| crystal | symmetry | theory | remark | result |
|---|---|---|---|---|
| CrB-type scandium monosilicide | Cmcm, no. 63 | r2SCAN + Boltzmann transport | this method missed its lab check | phonon-limited electrical resistivity along a at 373 K 62.0 μΩ cm; ρ_ph along the b axis at 373 K 39.3 μΩ cm; ρ_ph along the c axis at 373 K 11.5 μΩ cm; orientationally averaged phonon-limited resistivity at 373 K 23.4 μΩ cm |
| TiPt8 | I4/mmm | r2SCAN + spin-orbit coupling + Boltzmann transport | the same calculation in r2SCAN missed its lab check | phonon-limited electrical resistivity along a at 373 K 25.1 μΩ cm; ρ_ph along the c axis at 373 K 20.4 μΩ cm; orientationally averaged phonon-limited resistivity at 373 K 23.3 μΩ cm |